We ran r2SCAN+rVV10 on WHf₂S₂Se₄ (P3m1, No. 156) (remark: doubtful: it includes the strain energy of another functional's geometry) and found that its enthalpy of formation is -1.2 eV atom⁻¹.
When RbKSc2S4 (P-6m2) is calculated with HSE06 hybrid DFT, the enthalpy of formation is -1.9 eV atom⁻¹.
When ZrIn6 (Fm-3m) is calculated with DFT (PBEsol), the enthalpy of formation is -0.1 eV atom⁻¹.
We ran mBEEF on Li₈Ge (I4/mmm, No. 139) and found that its enthalpy of formation is -0.2 eV atom⁻¹.
We ran rSCAN on InCuAu₂ (I4/mmm, No. 139) and found that its enthalpy of formation is -0.1 eV atom⁻¹.
We ran PET-OMat-S (machine-learned potential) on Cr₄Ta₃Hf (P4/mmm, No. 123) and found that its enthalpy of formation is 0.0 eV atom⁻¹.
We ran DFT-LDA on Cd₂SiGeP₃Bi (P1, No. 1) and found that its enthalpy of formation is 0.0 eV atom⁻¹.
We ran HSE06 hybrid DFT on CSe2 (Pnma) (remark: doubtful: it includes the strain energy of another functional's geometry) and found that its enthalpy of formation is 0.7 eV atom⁻¹.
We ran LAK on CuAg (P4/mmm, No. 123) (remark: doubtful: it includes the strain energy of another functional's geometry) and found that its enthalpy of formation is 0.2 eV atom⁻¹.
We ran rev-vdW-DF2 on MnSe₂ (P3̄m1, No. 164) and found that its enthalpy of formation is -0.5 eV atom⁻¹. As measured, MnSe2 (Pa-3) has a formation enthalpy of -40 kcal/mol.
When V₂WZrC₄ (C2/m, No. 12) is calculated with r2SCAN+D3(BJ), the enthalpy of formation is -0.5 eV atom⁻¹.
We ran r2SCAN meta-GGA on ordered PbSnS₀.₅Te₁.₅ (P4/mmm, No. 123) and found that its enthalpy of formation is -0.4 eV atom⁻¹.
When PdNiSrSi (R3m, No. 160) is calculated with HSE06 hybrid DFT (remark: doubtful: it includes the strain energy of another functional's geometry), the enthalpy of formation is -0.6 eV atom⁻¹.
We ran SevenNet-l3i5 (machine-learned potential) on rutile GeO2 (P42/mnm) and found that its enthalpy of formation is -1.6 eV atom⁻¹. Experiment gives it a formation enthalpy of -580 kJ/mol (tetragonal, 298 K).
When Tl₂ScLuSe₄ (P2/m, No. 10) is calculated with r2SCAN meta-GGA, the enthalpy of formation is -1.5 eV atom⁻¹.
When NiCo₅MoTa (P4/mmm, No. 123) is calculated with DFT-LDA (remark: doubtful), the enthalpy of formation is -0.2 eV atom⁻¹.